Calculations on a (1 0 0) slab of La<sub>4</sub>Pd<sub>2</sub>Ag<sub>5</sub> (#10) (d<sub>slab</sub> = 22.1 Å) with PBEsol yield an E<sub>vac</sub> − E<sub>F</sub> of 3.6 eV.

With PBEsol, we obtain for a (0 1 0) slab of Rb<sub>4</sub>IrO<sub>4</sub> (#12) (d<sub>slab</sub> = 6.5 Å) (remark: doubtful: two programs disagree under PBEsol) a magnetic moment per atom of 0.3 μB per atom.